DFT results

At the r²SCAN+rVV10 level, the reaction Ru(EtCp)2 → C14H17Ru* + H* (by C-H scission; Ru(EtCp)2 = bis(ethylcyclopentadienyl)ruthenium) at a full inhibitor layer of acetic acid (bound by AcOH → C2H3O* + O* + ½ H2; 3.9 per nm²), less one molecule per cell, on clean molybdenum (110) surface (1.54 nm² supercell) shows a Bader charge on the reacting Mo atom in the transition state of 0.61 e, a Bader charge on the reacting C atom in the transition state of -0.35 e and a Bader charge on the reacting H atom in the transition state of -0.21 e.